CsPrS2 in R-3m
functional: a thermal average over PBEsol's bands (fitted to HSE06's)
electrons' conductivity mass on HSE06's bands: 0.518 mₑ
holes' conductivity mass on HSE06's bands: 1.097 mₑ